Simulation summary

HSE06@PBE predicts that a (101) slab of Bi2O2Se (bismuth oxyselenide) in I4/mmm (7.4 Å thin film) has an E_vac − E_CBM of 2.75 eV.

DFT (LDA) gives a (11-20) slab of h-BN-type magnesium monoxide (5.3 Å thin film) an E_vac − E_CBM of 2.43 eV. Measurements on MgO (rocksalt, Fm-3m) find an electron affinity of 0.85 eV (300 K).